Relaxed structures from a DFT study of the aqueous cleavage of the Si-O bond of Si(NH2)2(OH)-OSiH3 (a cluster model of silicon oxynitride) by HF2⁻ with NH4⁺; 3 further explicit waters, its parts already together

They can include metastable forms and fragments. Learned potentials proposed many of the starting structures.

The reactants' complex (2 F, 19 H, 3 N, 5 O and 2 Si atoms, singlet), relaxed in B3LYP-D4 in a continuum of water:
31
pbc="F F F"
N 2.634 1.653 0.609
Si 1.035 1.617 0.089
N -0.045 0.775 1.291
O 0.908 0.789 -1.28
O 0.444 3.124 0.071
Si -0.562 4.303 -0.487
F -1.193 -0.17 -2.181
F 0.746 -1.671 1.882
N -0.409 -2.631 -1.503
O -1.562 -2.559 1.124
O 2.122 -2.252 -0.233
O -2.511 -0.102 0.115
H 3.217 0.819 0.592
H 2.962 2.336 1.287
H -1.008 0.604 0.916
H -0.153 1.313 2.159
H 0.029 0.42 -1.653
H 0.16 5.594 -0.428
H -1.768 4.361 0.372
H -0.956 4.005 -1.884
H 0.321 -0.187 1.564
H -0.97 -2.848 -0.658
H -0.523 -3.365 -2.207
H -0.727 -1.698 -1.879
H 0.588 -2.565 -1.202
H -1.951 -3.18 1.757
H -0.682 -2.273 1.507
H 1.647 -2.05 0.624
H 2.642 -3.049 -0.057
H -2.332 -0.994 0.482
H -2.104 -0.121 -0.788

The products' complex (2 F, 19 H, 3 N, 5 O and 2 Si atoms, singlet), relaxed in B3LYP-D4 in a continuum of water:
31
pbc="F F F"
N 2.249 -1.231 -2.261
Si 0.874 -1.608 -0.909
N -0.662 -2.145 0.138
O 1.591 -0.787 0.233
O -1.267 2.213 -0.587
Si -1.101 2.312 -2.184
F 1.184 -3.202 -1.174
F -0.196 -0.972 -1.984
N 0.853 1.717 0.968
O 1.145 -1.301 2.835
O -2.216 0.23 0.754
O -0.945 0.594 3.129
H 2.075 -1.671 -3.17
H 2.329 -0.223 -2.43
H -1.277 -2.805 -0.349
H -0.381 -2.591 1.016
H -1.904 1.011 0.173
H -1.986 1.367 -2.935
H 0.297 2.036 -2.646
H -1.433 3.676 -2.712
H -1.244 -1.322 0.388
H 0.041 1.998 0.327
H -1.544 0.597 3.89
H 0.503 1.653 1.931
H 1.607 2.406 0.922
H 0.406 -0.686 3.028
H 1.332 -1.142 1.87
H 3.172 -1.547 -1.948
H -3.181 0.206 0.685
H -1.519 0.453 2.333
H 1.199 0.761 0.668

An intermediate (2 F, 19 H, 3 N, 5 O and 2 Si atoms, singlet), relaxed in B3LYP-D4 in a continuum of water:
31
pbc="F F F"
N 1.823 0.767 -1.11
Si 1.015 -0.627 -0.026
N 0.301 -2.087 1.043
O -0.559 -0.239 -0.608
O 0.843 0.486 1.306
Si 1.823 0.745 2.595
F 1.278 -1.73 -1.304
F 2.588 -1.038 0.55
N -1.745 -1.832 -2.504
O -0.846 2.708 1.104
O -1.276 2.153 -1.642
O -2.551 0.163 1.207
H 2.827 0.867 -0.931
H 1.396 1.68 -0.929
H 1 -2.509 1.662
H -0.473 -1.771 1.635
H -0.936 -0.854 -1.307
H 1.139 1.737 3.465
H 2.045 -0.49 3.39
H 3.142 1.31 2.209
H -0.066 -2.841 0.455
H -2.728 -1.595 -2.658
H -1.837 -0.038 0.549
H -1.281 -1.756 -3.413
H -1.719 -2.822 -2.248
H -1.089 2.713 0.155
H -0.263 1.919 1.172
H -1.02 1.253 -1.303
H -2.212 2.075 -1.876
H -2.335 1.073 1.471
H 1.716 0.582 -2.111

An intermediate (2 F, 19 H, 3 N, 5 O and 2 Si atoms, singlet), relaxed in B3LYP-D4 in a continuum of water:
31
pbc="F F F"
N 0.283 -0.913 -1.306
Si 0.486 1.022 -0.888
N 2.131 0.697 -0.423
O -0.743 0.953 0.224
O 0.041 1.298 -2.479
Si -0.145 2.659 -3.382
F 0.692 2.699 -0.582
F -1.785 -1.235 1.345
N -0.568 0.128 3.312
O 0.437 -2.612 1.239
O 1.946 -0.476 2.19
O -2.642 -1.78 -1.096
H 0.565 -1.544 -0.545
H 0.834 -1.17 -2.129
H 2.76 1.496 -0.37
H 2.039 0.011 1.33
H -1.118 0.094 0.519
H 1.126 3.416 -3.504
H -1.189 3.553 -2.822
H -0.569 2.228 -4.737
H 2.625 -0.1 -0.821
H 0.426 0.03 2.985
H -2.414 -1.589 -0.152
H -0.665 -0.243 4.262
H -1.171 -0.413 2.64
H -0.464 -2.201 1.323
H 0.341 -3.539 1.501
H -0.697 -1.153 -1.518
H 1.557 -1.337 1.918
H -3.281 -1.095 -1.342
H -0.841 1.115 3.307

An intermediate (2 F, 19 H, 3 N, 5 O and 2 Si atoms, singlet), relaxed in B3LYP-D4 in a continuum of water:
31
pbc="F F F"
N 0.141 -0.121 3.153
Si 0.396 0.291 1.276
N 0.81 0.525 -0.593
O -1.158 -0.103 0.996
O 0.873 1.802 1.671
Si 1.287 3.371 1.447
F 0.437 -1.855 -1.947
F 1.57 -0.863 1.295
N -2.498 0.483 -1.19
O 2.756 -2.516 -0.892
O -1.183 -0.845 -3.715
O -1.182 -2.835 -0.09
H -0.16 -1.089 3.305
H -0.578 0.478 3.572
H 0.639 -0.35 -1.138
H 0.264 1.269 -1.039
H -1.647 0.135 0.108
H 1.495 3.643 0.003
H 0.201 4.238 1.961
H 2.539 3.644 2.189
H 1.795 0.766 -0.742
H -2.572 1.49 -1.355
H -1.315 -2.033 0.446
H -2.13 0.063 -2.053
H -3.454 0.137 -1.074
H 1.895 -2.303 -1.336
H 2.675 -2.074 -0.033
H -1.745 -1.562 -4.044
H -0.56 -1.28 -3.072
H -0.583 -2.52 -0.813
H 0.995 0.014 3.704
